Simulation summary

Q: What does r²SCAN give for Y6SnS4 (Cmcm)?
A: The bulk modulus B0 is 84 GPa.

Q: What does HSE06 give for Bi3ScO6 (R-3)?
A: The total (electronic + ionic) dielectric constant is 29.

Task: estimate the the study of adsorption in HSE06 (starting from r2SCAN's structures) result for a CaBe2Ge2-type NdIr2Si2(001) slab.
Answer: H adsorption energy (HSE06) -0.843 eV, CO adsorption energy (HSE06) -2.36 eV and HSE06 adsorption energy of H relative to that of CO 1.52 eV

Task: estimate the r²SCAN result for a Ba3Al2Sn2(001) slab (Immm).
Answer: surface energy σ 0.3 J m-2